zinc blende AlN with B on 16.7% of the cation sites, stress-free, one quasi-random Al40B8N48 cell; DFT (LDA) (remark: not checked against measurements); energy relative to the wurtzite phase 38.7 meV per formula unit